Simulation summary

rev-vdW-DF2 predicts that the reaction Al(Cp)* → Al* + (Cp)* on Al-terminated RuAl(100) (remark: this method puts whole depositions too far uphill) has a ΔE_rxn (species adsorbed separately) of -0.34 eV.